First-principles data

Q: What does PBEsol give for C14 Laves phase ScTc2 (P63/mmc)?
A: The ω$_{log}$ is 15.8 meV, the London penetration depth λ$_L$ in the clean limit is 72 nm, the clean-limit coherence length is 8 nm, the Fermi-surface variation of the superconducting energy gap Δ is 46 % and the λ × mean-squared phonon energy is 480 meV².